r²SCAN+rVV10 + harmonic transition-state theory on rescaled rev-vdW-DF2 geometries and vibrations run on diffusion of subsurface B toward the Al/Ni-terminated NiAl(110) surface, 1.4 B atoms/nm², from its most stable site 2.15 to 4.3 Å deep to that up to 2.15 Å deep (remark: not checked against measurements; a whole plane shifted sideways, so it may depend on the slab's size) finished: log10 of the rate constant in s⁻¹ (200 °C) = 12.5, log10 of the rate constant in s⁻¹ (300 °C) = 12.6, log10 of the rate constant in s⁻¹ (400 °C) = 12.6
rev-vdW-DF2 run on Mo(NH3)Br3(ad) → Mo(NH2)Br3(ad) + H(ad) on β-Mo2N(001) (Mo/N-terminated) (remark: this method puts whole depositions too far uphill) finished: reaction energy (each species adsorbed separately) = -1.16 eV
r²SCAN+rVV10 run on ethanethiol molecule adsorbed on the clean (110) surface of GaAs, coverage 0.74 per nm², intact (remark: this method missed its lab check) finished: adsorption energy (negative if bound) = -1.05 eV
PBEsol + Boltzmann transport with a constant mean free path run on SrSn4 in #63, r2SCAN structure, axes a < c < b (remark: the same calculation in r2SCAN missed its lab check) finished: ordinary weak-field Hall coefficient at 295 K (negative if electron-like) (field along a) = -0.486 ×10⁻¹⁰ m³/C, ordinary weak-field Hall coefficient at 295 K (negative if electron-like) (field along b) = 1.41 ×10⁻¹⁰ m³/C, ordinary weak-field Hall coefficient at 295 K (negative if electron-like) (field along c) = -1.50 ×10⁻¹⁰ m³/C, ordinary weak-field Hall coefficient at 295 K (negative if electron-like) (averaged over directions) = -0.191 ×10⁻¹⁰ m³/C